Calculated properties

bare (001) surface of monoclinic HfO₂, surface Hf atom (bonded to 5 O, and to 2 O of the adsorbate; 1.1 Å below the adsorbate-free surface's top heavy atom) beside reacted acetic acid (split into C2H3O (on Hf and O) and OH (on Hf)), adsorbed at a surface density of 0.95 × 10¹⁴ per cm² by r²SCAN+rVV10 (remark: the surface is metastable, as it has a lower form; other products may be lower) -> shortest Hf–O bond length 2.00 angstrom, maximum bond distance r_max(Hf–O) 2.40 angstrom, shortest Hf–O bond length to the adsorbate 2.13 angstrom, distance from Hf to its farthest bonded O neighbour in the adsorbate 2.17 angstrom
(101) surface of α-cristobalite SiO₂ with a single-silanol density of 4.9 nm⁻², Hf atom (in C9H21HfO3; bonded to 3 O, and to 2 O of the surface) of the adsorbed product of the step O-H* + Hf(OiPr)4 → O-Hf(OiPr)3* + iPrOH, adsorbed at a surface density of 0.61 × 10¹⁴ per cm² by r²SCAN+rVV10 (remark: the product may have lower forms) -> shortest Hf–O bond length 1.90 angstrom, maximum bond distance r_max(Hf–O) 2.01 angstrom, min. Hf-O bond length (to surface) 1.95 angstrom, longest Hf–O(surf) bond length 2.40 angstrom, vertical distance above the highest heavy atom of the adsorbate-free surface 1.2 angstrom
(0001) surface of β-Si₃N₄ with NH₂ and NH coverages of 6.0 and 6.0 nm⁻², Hf atom (in C12H27HfO3; bonded to 3 O, and to 2 N of the surface) of the adsorbed product of the step N-H* + Hf(OtBu)4 → N-Hf(OtBu)3* + tBuOH, adsorbed at a surface density of 0.67 × 10¹⁴ per cm² by r²SCAN+rVV10 (remark: the product may have lower forms) -> shortest Hf–O bond length 1.93 angstrom, maximum bond distance r_max(Hf–O) 1.98 angstrom, min. Hf-N bond length (to surface) 2.11 angstrom, longest Hf–N(surf) bond length 2.61 angstrom, vertical distance above the highest heavy atom of the adsorbate-free surface 1.7 angstrom